| Crystal | Space group | System | Functional | Remark | Result |
|---|---|---|---|---|---|
| MnMoH | P3m1 | - | PET-OMat-S (machine-learned potential) | without LO-TO splitting | top zone-centre optical mode 924 cm⁻¹ |
| Li2Ge5 | P4/mbm | - | DFT-PBEsol | doubtful: the k-mesh, or the interpolation on it, may be too coarse | DOS within ~0.4 eV of EF 0.282 states/eV per atom |
| TlI | Cmcm | - | r2SCAN+rVV10 | - | Hill shear modulus 8.21 GPa; Young's modulus (Voigt–Reuss–Hill average) 21.46 GPa; polycrystalline Poisson's ratio ν (Hill average) 0.307 |
| Ga3B2As4Sb | R3m | under biaxial strain of +2% in the (0001) plane, other dimensions fixed | DFT-PBE | - | mean nearest-neighbour (NN) spacing 2.310 Å; minimum first-shell distance around B 2.085 Å; maximum first-shell bond length around boron 2.366 Å |
| ordered Hf0.25Zr0.75O2 | I-42m | - | GLLB-SC | - | electron band mass 1.06 m_0 |
| Ba2FeTeO6 | Fm-3m | - | DFT-PBEsol | - | highest spin moment of any atom 3.676 μ_B |
| In4PAs2Sb | Pmm2 | - | HSE03 | - | theoretical band gap Eg 0.00 eV |
| Ti3Mo3Al2C4 | P3m1 | - | WC | doubtful: it includes the strain energy of another functional's geometry | formation energy per atom -0.54 eV atom⁻¹ |